Simulation summary

1. Ir-Cu-Zn compound Ir3CuZn4 (Cmcm, No. 63): r²SCAN calculated bandgap energy 0.00 eV
2. magnesium manganese oxide Mg3MnO4 (Pmmm, No. 47): PBEsol calculated bandgap energy 1.38 eV
3. C5H4N2O3Se2 (P-1), at 6 GPa: PBEsol+D3 calculated bandgap energy 1.69 eV
4. D022 NbAl3 (I4/mmm), +1.5% shear strain between [100] and [001]: rev-vdW-DF2 calculated bandgap energy 0.00 eV; vs expt.: unstrained NbAl3 (tI8 (Al3Ti type), I4/mmm): band gap = 0 eV (a metal, no gap)
5. Co-Ni-Cu compound Co2NiCu2 (C2/m, No. 12): PBEsol calculated bandgap energy 0.00 eV
6. Mo-Pt compound Mo3Pt5 (P4/mmm, No. 123): vdW-DF3-opt1 calculated bandgap energy 0.00 eV
7. C14H12O8S4 (P-1), -2% biaxial strain in the (001) plane: HSE06+D3 calculated bandgap energy 1.62 eV
8. Pb5SO8 (P21/c), -2% biaxial strain in the (001) plane: HSE06 calculated bandgap energy 3.31 eV
9. palladium silver telluride Pd5Ag2Te (I4mm, No. 107), +2.4% uniaxial strain parallel to [001]: HISS calculated bandgap energy 0.00 eV
10. silver gold bismuth oxide AgAu3Bi4O8 (R-3m, No. 166): TASK calculated bandgap energy 1.53 eV
11. Li2CrBr4 (C2/m), +1.6% biaxial strain in the (010) plane, other dimensions held: HSE06 calculated bandgap energy 3.02 eV
12. 2H-tungsten ditelluride, +1.5% uniaxial strain parallel to [11-20]: HSE06 calculated bandgap energy 1.23 eV; vs expt.: WTe2 (1T', 6-layer polytype): band gap = 0.06 eV (quantum spin Hall monolayer on bilayer graphene/6H-SiC, scanning tunneling spectroscopy)